DFT results

N on O's site in amorphous InGaZnO4 of low density (4.75 g/cm³), mean over sites by HISS (remark: a learned potential made the glass; not checked against measurements, and a related check on crystals missed; a single hole may be bound too weakly) → E_CBM - E(1+/0) 1.75 eV, E_CBM - E(0/1−) 0.90 eV, E(1+/0) - E_VBM 1.72 eV, E(0/1−) - E_VBM 2.56 eV